Calculated properties

Within HISS, a Si dangling bond (backed by three O) with added S near the interface of SiO2 on the polar faces of 4H-SiC (4.6 Å into the amorphous SiO2 from interface 1, the Si face, (0001), of 4H-SiC against SiO2) (remark: one site in one model; shallow levels aren't counted; a lower structure may be missing) is found to have a stable charge state q at E<sub>F</sub> = E<sub>V</sub> (4H-SiC) of 0.00 e and a lowest-formation-energy charge state at the 4H-SiC conduction band minimum of -1 e.